First-principles data

Wulff-shaped particle of α-PbO2-type (Pbcn) TiO2, bare, from bulk and surface energies alone; r²SCAN on r²SCAN+rVV10 geometries (remark: the same calculation in r2SCAN+rVV10 missed its lab check; probably wrong, as the bulk phases come out in the wrong order); equivalent sphere diameter above which it is more stable than the rutile (P42/mnm) phase (at that phase's density) 32 nm